Simulation summary

| formula | space group | case | functional | energy separation from the CBM up to the lowest empty d state in one-shot GW on r2SCAN [eV] |
|---|---|---|---|---|
| lithium nickel oxide (LiNiO2) | P21/c | start: r²SCAN | spin-polarised G0W0@r2SCAN | 0.00 |
| Ni2NaKO4 | C2/m | start: r²SCAN | spin-polarised G0W0@r2SCAN | 0.00 |
| VCrO3 | R32 | start: r²SCAN | spin-polarised G0W0@r2SCAN | 0.00 |
| FeKCs2F6 | Fm-3m | - | spin-polarised G0W0@r2SCAN | 0.00 |
| nickel rhodite (NiRh2O4) | Imma | start: r²SCAN | spin-polarised G0W0@r2SCAN | 0.00 |
| Mn2CaN2 | Immm | start: r²SCAN | spin-polarised G0W0@r2SCAN | 0.00 |
| γ-MnO2 | C2/m | start: r²SCAN | spin-polarised G0W0@r2SCAN | 0.00 |
| MnNaF4 | C2/m | start: r²SCAN | spin-polarised G0W0@r2SCAN | 0.00 |
| Ni2CdO3 | P-3m1 | start: r²SCAN | spin-polarised G0W0@r2SCAN | 2.04 |
| LiMn2FeF8 | P-1 | start: r²SCAN | spin-polarised G0W0@r2SCAN | 0.00 |
| rhodochrosite (MnCO3) | R-3c | - | spin-polarised G0W0@r2SCAN | 0.00 |
| nickel manganite (NiMn2O4) | Imma | start: r²SCAN | spin-polarised G0W0@r2SCAN | 0.00 |
| VCrLi2O4 | P2/m | start: r²SCAN | spin-polarised G0W0@r2SCAN | 0.00 |